DFT results

When a Sb substitutional on In in zinc-blende InP (space group F-43m) (+1 charge state with 1 unpaired e⁻) is calculated with r2SCAN meta-GGA, the nearest-neighbor Sb–P distance is 2.62 Å, the Sb–P stretching force constant for the nearest P atom is 4.5 eV/Å², the d(Sb–P) for the 2nd–4th nearest P atoms is 2.63 Å and the bond-stretching force constant between antimony and each of its 2nd to 4th closest phosphorus atoms is 3.9 eV/Å².
When a Sb substitutional on Al in zinc-blende AlP (electrically neutral) is calculated with DFT (PBEsol) (remark: from a small supercell, whose images affect the defect strongly), the d(Sb–P) for the 4 closest P atoms is 2.64 Å.